TiGeO4 in P-421m, neutral Ge vacancy, 24-atom cell by RPBE -> cell spin magnetic moment 3.94 μB, highest spin magnetic moment among all atomic sites 0.560 μB